Calculated properties

When Zr4Ni4Pb3Bi (space group P-43m) is calculated with r2SCAN, the ρ is 9.95 g/cm³, the formation energy with respect to competing phases is 5 meV per atom, the E_coh is 4.83 eV atom⁻¹ and the total density of states (TDOS) at E_F is 0.29 per eV per atom.
When triclinic Ni7CuP16 (space group P-1, No. 2) is calculated with r2SCAN, the ρ is 4.53 g/cm³, the formation energy with respect to competing phases is 41 meV per atom, the E_coh is 4.14 eV atom⁻¹ and the total density of states (TDOS) at E_F is 0.25 per eV per atom.
We ran DD-r2SCANH with spin-orbit coupling on cubic thallium tantalum selenide (space group I-43m, No. 217) and found that its lowest direct band-to-band transition energy minus band gap in DD-r2SCANH is 0.11 eV.
When orthorhombic bismuth indate (space group Pnma, No. 62) is calculated with r2SCAN, averaged at 300 K, the average effective mass of holes is 3.38 mₑ.
We ran r2SCAN on tetragonal ScZn2Ge (space group P4/mmm, No. 123) and found that its volume is 16.3 Å³/atom.
When orthorhombic In2AsSeBr (space group Pmn21, No. 31) is calculated with HSE06, the calculated min. direct gap is 1.55 eV, the ρ is 4.63 g/cm³ and the formation energy with respect to competing phases is 12 meV per atom.
When orthorhombic ordered Cd0.5Zn0.5SiAs2 (space group P2221, No. 17) is calculated with r2SCAN+rVV10, the ΔE_f is -0.21 eV atom⁻¹.
We ran r2SCAN+rVV10 on ZnSe6 (space group C2) and found that its 1/ε_∞ − 1/ε_0 entering the cooling rate is 0.0198.